compound, symmetry, system, method, remark, ETS for N2 dissociation in RPBE [eV]
FeIrMn2Os2, Pmma, (100) slab, RPBE, "on (100), next to Ir, Mn and Os, at a higher saddle than the lowest, with the bond at 1.74 Å", 1.41